formula & space group & functional & result \\
\hline
LaAgCuZn$_{3}$ & P-6m2, no. 187 & HSE & density of states within about 0.2 eV of the Fermi level 0.430 states/eV per atom \\
Y$_{3}$Ge$_{2}$ & R-3m, no. 166 & rVV10 & lowest optical phonon at the zone centre (negative if imaginary) 66.21 cm⁻¹ \\
Cs$_{2}$BaMnBr$_{6}$ & P-3m1, no. 164 & PET-OMat-S (machine-learned potential) & formation energy -1.8 eV per atom \\
In4S3SeTe2 & R3m & r2SCAN+D3(BJ) & volume 26 Å³ per atom \\